crystal, symmetry, case, functional, remark, result
In4Sn3O12, P1, -, r2SCAN, -, powder d 0.96 pm/V; largest d with pump and harmonic polarised alike 2.20 pm/V; Miller ratio 0.024 pm/V
orthorhombic niobium dioxyfluoride, "Ima2, no. 46", -, r2SCAN, signs depend on the cell's orientation, ions' part of the Pockels coefficient (r33) -56.3 pm/V; ions' part of the Pockels coefficient (r51) -25.7 pm/V; ions' part of the Pockels coefficient (r23) -20.8 pm/V; ions' part of the Pockels coefficient (r13) -9.62 pm/V; ions' part of the Pockels coefficient (r42) -7.12 pm/V
triclinic Bi2ZnF12, "P-1, no. 2", -, r2SCAN and r2SCAN+rVV10, -, highest polar longitudinal frequency 616 cm-1
LuScO3, Pnma, -, r2SCAN, -, nearest neighbours (Sc–O) 2.07 Å; nearest neighbours (Lu–O) 2.17 Å
Sr2CaP4, Fdd2, -, r2SCAN+rVV10 and r2SCAN, -, elastic constant (C11) 96.5 GPa; elastic constant (C12) 26.8 GPa; elastic constant (C13) 29.0 GPa; elastic constant (C22) 73.4 GPa; elastic constant (C23) 36.2 GPa; elastic constant (C33) 94.3 GPa
monoclinic bismuth oxyselenide, "C2/c, no. 15", -, r2SCAN+SOC, "The undoped crystal's own electrons and holes change the coefficient by 10 μV/K or more up to 10¹⁸ per cm³ at 900 K, and the second set's often at heavier doping and lower temperature too. Those values hang on the gap, and on giving electrons and holes the same relaxation time. r2SCAN usually makes a gap too narrow. HSE06 gives these bands a gap of 1.41 eV", undoped carriers of each sign (600 K) 3.1e+15 per cm³; undoped carriers of each sign (900 K) 2.3e+17 per cm³
normal spinel Mg2TiO4, Fd-3m, at 300 K, r2SCAN, -, median free path (heat carriers) 68 nm; median speed (heat carriers) 4.9 km/s; median lifetime (heat carriers) 14 ps
alpha-hafnium tetrafluoride, -, -, r2SCAN, -, rms displacement along one axis at 298 K (Hf) 0.057 Å; rms displacement along one axis at 298 K (F) 0.092 Å
tetragonal MgBeS2, "I-42d, no. 122", T = 600 K, r2SCAN, -, lattice thermal conductivity (a) 11 W/(m K); lattice thermal conductivity (b) 11 W/(m K); lattice thermal conductivity (c) 9.4 W/(m K)
LiH2PO4, Pna21, electrons, r2SCAN+SOC, -, Seebeck coefficient at 900 K (doping 1e+18 per cm³) -561 μV/K; Seebeck coefficient at 900 K (doping 1e+19 per cm³) -364 μV/K; Seebeck coefficient at 900 K (doping 1e+20 per cm³) -178 μV/K
orthorhombic Sn3GeO8, "Immm, no. 71", positive charge carriers (holes), HSE06+SOC, -, highest power factor over relaxation time (300 K) 4.8 ×10¹⁰ W/(m K² s); highest power factor over relaxation time (600 K) 13 ×10¹⁰ W/(m K² s); highest power factor over relaxation time (900 K) 23 ×10¹⁰ W/(m K² s)
cubic Cs2PdF6, "Fm-3m, no. 225", positive charge carriers (holes), HSE06+SOC, "The holes are so heavy that they may hop rather than move in bands, which the calculation assumes", Seebeck coefficient at 300 K (doping 1e+18 per cm³) 812 μV/K; Seebeck coefficient at 300 K (doping 1e+19 per cm³) 614 μV/K; Seebeck coefficient at 300 K (doping 1e+20 per cm³) 416 μV/K; Seebeck coefficient at 300 K (doping 1e+21 per cm³) 226 μV/K